With r2SCAN-L, we obtain for tetragonal RhCaAs (P4_2/mmc) a k (193 nm) of 1.454. With DFT (PBEsol), we obtain for tetragonal Cr2Ca2O5 (P4/mmm) (at the lattice parameters of Ca2Ti2O5) a magnetic moment of 0.66 μ_B/atom.